Computed values

compound  space group  theory  remark  result  measured
NiMn2Ca2Si3  P4/nmm  r2SCAN meta-GGA  -  largest atomic magnetic moment 3.55 μ_B; net magnetization 0.00 T; Fermi-level spin polarization magnitude 0.0 %; lowest energy among non-FM spin configurations, referenced to FM -220 meV per magnetic atom  -
Mn2SrSb2  I4_1md  HSE06 hybrid DFT  -  largest atomic magnetic moment 4.41 μ_B; net magnetization 0.00 T  -
CrCu2  Fd-3m  DFT (PBE)  -  largest atomic magnetic moment 3.42 μ_B; net magnetization 0.00 T; Fermi-level spin polarization magnitude 0.0 %; lowest energy among non-FM spin configurations, referenced to FM -304 meV per magnetic atom  -
NiMnAs  Pnma  r2SCAN+rVV10  -  largest atomic magnetic moment 3.89 μ_B; net magnetization 1.13 T; Fermi-level spin polarization magnitude 69 %; lowest energy among non-FM spin configurations, referenced to FM 15 meV per magnetic atom  -
GdAlO3 perovskite  Pnma  HSE06 hybrid DFT  -  largest atomic magnetic moment 6.87 μ_B; net magnetization 0.00 T; lowest energy among non-FM spin configurations, referenced to FM -1 meV per magnetic atom  ordered moment 6.1 μB (for Gd, below 0.83 of the Néel temperature, neutron diffraction)
Mn4SbI5  P-1  r2SCAN+U  -  largest atomic magnetic moment 4.47 μ_B; net magnetization 0.00 T; lowest energy among non-FM spin configurations, referenced to FM -108 meV per magnetic atom  -
Fe2NiLi2O5  Cmcm  r2SCAN+U  -  largest atomic magnetic moment 3.92 μ_B; net magnetization 0.00 T; lowest energy among non-FM spin configurations, referenced to FM -173 meV per magnetic atom  -
TaUN2  P6_3/mmc  r2SCAN meta-GGA  the magnetic order is undecided  largest atomic magnetic moment 1.14 μ_B; net magnetization 0.34 T; Fermi-level spin polarization magnitude 51 %; lowest energy among non-FM spin configurations, referenced to FM 1 meV per magnetic atom  -
VNbF6  P-31c  DFT (PBE)  -  largest atomic magnetic moment 2.02 μ_B; net magnetization 0.42 T; Fermi-level spin polarization magnitude 100 %; lowest energy among non-FM spin configurations, referenced to FM 3 meV per magnetic atom  -
Fe2GeSi  P2_1  r2SCAN meta-GGA  -  largest atomic magnetic moment 1.80 μ_B; net magnetization 0.00 T; Fermi-level spin polarization magnitude 0.0 %; lowest energy among non-FM spin configurations, referenced to FM -27 meV per magnetic atom  FeSi0.5Ge0.5 (alloy, cubic FeSi type, P213): saturation moment per atom 0.1 μB (polycrystal, 5 K, spontaneous moment, SQUID magnetometry)
Ni9O10  C2/m  r2SCAN+U  the magnetic order is undecided  largest atomic magnetic moment 1.67 μ_B; net magnetization 0.00 T; Fermi-level spin polarization magnitude 100 %; lowest energy among non-FM spin configurations, referenced to FM -63 meV per magnetic atom  -
Eu2MgF6  P-3  r2SCAN meta-GGA  the magnetic order is undecided  largest atomic magnetic moment 6.78 μ_B; net magnetization 1.41 T; lowest energy among non-FM spin configurations, referenced to FM 0.0 meV per magnetic atom  -